Calculated properties

- bare a-Al₂O₃, surface Al atom (bonded to 3 O, and to N of the adsorbate; 0.2 Å below the adsorbate-free surface's top heavy atom) beside intact adsorbed aniline, adsorption density 0.90 nm⁻²: r2SCAN on r2SCAN+rVV10 geometries (remark: one small patch, and a learned potential made the glass) ground-state Bader charge of Al 2.46 e, Bader charge on Al in the core-hole state, including the charge of the hole 2.90 e
- adsorbate-free Mo(110), Al atom (bonded to 3 N, and to 3 Mo of the surface) of intact adsorbed Al(NMe2)3, adsorption density 0.89 nm⁻²: r2SCAN on r2SCAN+rVV10 geometries ground-state Bader charge of Al 2.09 e, Bader charge on Al in the core-hole state, including the charge of the hole 1.68 e, extra electrons in the adsorbate's Bader volumes with the core hole relative to the ground state (overestimate of charge transfer) 1.19
- bare Al(111), surface Al atom (bonded to 2 Al, and to O and C of the adsorbate; 1.1 Å above the adsorbate-free surface's top heavy atom) beside the adsorbed product of the step OMe* → O* + CH3* (earlier: OMe is adsorbed alone), coverage 0.91 per nm²: r2SCAN on r2SCAN+rVV10 geometries (remark: the product may have lower forms) ground-state Bader charge of Al 1.54 e, Bader charge on Al in the core-hole state, including the charge of the hole 0.69 e
- wurtzite GaN (space group P63mc), Al on Ga's site next to Al on Ga's site, charge 0, atom: Al with 4 N at 1.89 to 1.90 Å, part of the defect: r2SCAN meta-GGA ground-state Bader charge of Al 2.41 e
- AlN(0001) with 0.75 F per top-layer Al atom, surface Al atom (bonded to F and 3 N; 1.7 Å below the adsorbate-free surface's top heavy atom; one of 3 alike) beside intact adsorbed SiMe3Cl, adsorption density 1.00 nm⁻²: r2SCAN on r2SCAN+rVV10 geometries (remark: the slab has an unscreened polarization field; at best metastable, as a reacted form is lower; a bond of the surface opens) ground-state Bader charge of Al 2.43 e, Bader charge on Al in the core-hole state, including the charge of the hole 2.79 e, spread of initial-state Al 2p3/2 binding-energy shifts over like sites (maximum minus minimum) 0.10 eV
- interstitial Al in amorphous Hf₂Si₂O₅N₂, q = +3, ensemble mean over amorphous models, lowest-energy site in each: r2SCAN meta-GGA (remark: a learned potential made the glass) Bader partial charge of aluminum 2.56 e, net spin moment 0.0 μ_B
- hydroxylated rutile SnO2(110), with 4.7 terminal OH and 4.7 bridging OH per nm², Al atom (in C2H6Al; bonded to 2 C, and to 2 O of the surface) of the adsorbed product of the step O-H* + AlMe3 → O-AlMe2* + CH4, coverage 0.78 per nm²: r2SCAN on r2SCAN+rVV10 geometries (remark: the product may have lower forms) ground-state Bader charge of Al 2.36 e, Bader charge on Al in the core-hole state, including the charge of the hole 2.55 e, extra electrons in the adsorbate's Bader volumes with the core hole relative to the ground state (overestimate of charge transfer) 0.27
- rhodium silicide (space group #62), one excess Al atom, on a Si site, having kicked out the Si atom: r2SCAN meta-GGA partial charge on aluminum from Bader analysis 2.12 e, μ(Al) 0 μ_B, relaxation volume 16.6 Å3, d_min(Al-Si) 2.38 Å, d_min(Al-Rh) 2.39 Å
- B3 aluminum arsenide, H interstitial adjacent to a vacant As site, in the q = -2 charge state: r2SCAN meta-GGA Bader charge on a single Al atom at 0.6 Å from the defect centre 1.52 e, Al Bader charge averaged over 2 atoms located 2.7 Å from the center of the defect 1.04 e, Bader charge on a single Al atom at 2.9 Å from the defect centre 2.03 e, As Bader charge averaged over 2 atoms located 2.9 Å from the center of the defect -1.86 e, Bader charge on a single As atom at 3.3 Å from the defect centre -1.93 e, As Bader charge averaged over 2 atoms located 4.1 Å from the center of the defect -2.01 e
- copper (space group #225), (111) cleavage through a layer of substitutional Al on Cu sites, 1 Al per 3 primitive in-plane unit cells (planar density 6.03 × 10¹⁴ cm⁻²), electrically neutral cell, fracture plane between layers 2.06 Å apart, Al inside the crystal before fracture: r2SCAN meta-GGA partial charge on aluminum from Bader analysis 1.69 e, d_min(Al-Cu) 2.527 Å
- silver (space group #225), vacancy-assisted Al migration, Ag-site substitutional–vacancy pair, vacancy also on the Ag site: r2SCAN meta-GGA net Bader charge of the Al atom in the transition state 1.26 e, local magnetic moment on Al in the transition state 0 μ_B, saddle-point relaxation volume -5.0 Å3, d_min(Al-Ag) at the TS 2.57 Å
- cubic yttrium oxide, Zr-for-Y substitution adjacent to an Al-for-Y substitution, charge -1, on the Y site with 6 O at 2.25 to 2.33 Å, atom: Al with 3 O at 1.82 to 1.86 Å and 2 Y at 2.98 to 2.99 Å, part of the defect: r2SCAN meta-GGA ground-state Bader charge of Al 1.39 e
- ditungsten nitride (space group #141), one excess Al atom, on a N site, having kicked out the N atom: r2SCAN meta-GGA partial charge on aluminum from Bader analysis 1.63 e, μ(Al) 0 μ_B, relaxation volume 21.2 Å3, d_min(Al-W) 2.29 Å, d_min(Al-N) 2.70 Å
- adsorbate-free W(110), Al atom (bonded to 4 W of the surface) of the adsorbed product of the step AlMe* → Al* + Me* (earlier: AlMe3 monomer dissociates at its bond to Me, then the fragment gives Me to the face), adsorption density 0.88 nm⁻²: r2SCAN on r2SCAN+rVV10 geometries (remark: the product may have lower forms) ground-state Bader charge of Al 0.75 e, Bader charge on Al in the core-hole state, including the charge of the hole -0.36 e, extra electrons in the adsorbate's Bader volumes with the core hole relative to the ground state (overestimate of charge transfer) 2.08
- O-covered Ir(111) (0.25 ML, fcc sites, 2×2), Al atom (in C3H9AlN; bonded to N, and to O and 2 Ir of the surface) of reacted AlH3(NMe3) (split into C3H11AlN (on Ir and O) and H (on Ir)), adsorption density 0.98 nm⁻²: r2SCAN on r2SCAN+rVV10 geometries (remark: other products may be lower) ground-state Bader charge of Al 2.33 e, Bader charge on Al in the core-hole state, including the charge of the hole 2.09 e, extra electrons in the adsorbate's Bader volumes with the core hole relative to the ground state (overestimate of charge transfer) 1.16
- bixbyite indium oxide (space group #206), W-for-In substitution adjacent to an Al-for-In substitution, charge +3, on the In site with 6 O at 2.13 to 2.23 Å, atom: Al with 5 O at 1.82 to 2.00 Å, part of the defect: r2SCAN meta-GGA ground-state Bader charge of Al 2.50 e